According to MACE-MPA-0 (machine-learned potential), Ba4Ti3SnO12 (R3m) has a mixing energy relative to BaTiO3 and BaSnO3 in the R3m structure of 3.287 meV atom⁻¹.